First-principles data

PBE0-D3(BJ)/SMD//B3LYP-D4 with no outer waters and a literature proton hydration energy gives the aqueous half-reaction [MoO2(OH)2(H2O)] + e⁻ ⇌ [MoO(OH)4]⁻ (remark: the same calculation in ωB97M-V/SMD missed its lab check; the method's mean absolute error on like measurements is 0.38 V) an E° vs SHE of -0.18 V.

PBE0-D3(BJ)/SMD//B3LYP-D4 with no outer waters gives the aqueous half-reaction [Cr(OH)3(H2O)3] + H⁺ + e⁻ ⇌ [Cr(OH)2(H2O)3] + H2O (remark: the same calculation in ωB97M-V/SMD missed its lab check; the method's mean absolute error on like measurements is 0.38 V) an E° vs SHE of -0.31 V.

PBE0-D3(BJ)/SMD//B3LYP-D4 with 12 explicit outer waters predicts that the aqueous ([SnF3(OH)2(H2O)]⁻ + 2 H⁺)/([SnF3]⁻ + 3 H2O) half-cell (n = 2) (remark: the method's mean absolute error on like measurements is 0.19 V) has an E° vs SHE of 0.28 V.

ωB97M-V/C-PCM//B3LYP-D4 with no outer waters and a literature proton hydration energy gives the aqueous half-reaction [Ce(OH)3(H2O)4]⁺ + e⁻ ⇌ [Ce(OH)3(H2O)3] + H2O (remark: the same calculation in ωB97M-V/SMD missed its lab check) an E° vs SHE of 0.65 V.

ωB97M-V/C-PCM//B3LYP-D4 with no outer waters gives the aqueous half-reaction [Fe(OH)3(H2O)3] + H⁺ + e⁻ ⇌ [Fe(OH)2(H2O)3] + H2O (remark: the same calculation in ωB97M-V/SMD missed its lab check) an E° vs SHE of 0.80 V.

r²SCAN-D4/SMD//B3LYP-D4 with 12 explicit outer waters gives the aqueous half-reaction [CuI(H2O)4]⁺ + e⁻ ⇌ [CuI(H2O)3] + H2O (remark: the method's mean absolute error on like measurements is 0.30 V) an E° vs SHE of 0.24 V.

ωB97M-V/SMD//B3LYP-D4 with no outer waters and a literature proton hydration energy predicts that the aqueous half-reaction [Co(CH2N5)(H2O)5]²⁺ + e⁻ ⇌ [Co(CH2N5)(H2O)5]⁺ (ligand, in any protonation state: 5-aminotetrazolate) (remark: this method missed its lab check; the method's mean absolute error on like measurements is 0.49 V; a ligand is largely a radical, so the oxidation state is only formal) has an E° vs SHE of 1.62 V.

r²SCAN-D4/SMD//B3LYP-D4 with 12 explicit outer waters gives the aqueous half-reaction [Fe(OH)4]⁻ + e⁻ ⇌ [Fe(OH)4]²⁻ (remark: the method's mean absolute error on like measurements is 0.30 V) an E° vs SHE of -0.95 V.

ωB97M-V/C-PCM//B3LYP-D4 with no outer waters and a literature proton hydration energy gives the aqueous half-reaction [RuF(H2O)5]²⁺ + e⁻ ⇌ [RuF(H2O)5]⁺ (remark: the same calculation in ωB97M-V/SMD missed its lab check) an E° vs SHE of 0.96 V.

ωB97M-V/SMD//B3LYP-D4 with no outer waters and a literature proton hydration energy predicts that the aqueous half-reaction [Co(C5H7O2)(H2O)4]²⁺ + e⁻ ⇌ [Co(C5H7O2)(H2O)4]⁺ (ligand, in any protonation state: acetylacetonate) (remark: this method missed its lab check; the method's mean absolute error on like measurements is 0.49 V; a ligand is largely a radical, so the oxidation state is only formal) has an E° vs SHE of 1.63 V.

PBE0-D3(BJ)/SMD//B3LYP-D4 with no outer waters gives the aqueous half-reaction [VOF4(OH)]²⁻ + H⁺ + e⁻ ⇌ [VOF4]²⁻ + H2O (remark: the same calculation in ωB97M-V/SMD missed its lab check; the method's mean absolute error on like measurements is 0.38 V) an E° vs SHE of 1.41 V.

PBE0-D3(BJ)/SMD//B3LYP-D4 with 12 explicit outer waters predicts that the aqueous half-reaction [SnCl4(OH)2]²⁻ + 2 H⁺ + 2 e⁻ ⇌ [SnCl4]²⁻ + 2 H2O (remark: the method's mean absolute error on like measurements is 0.19 V; a species may have a lower form) has an E° vs SHE of 0.39 V.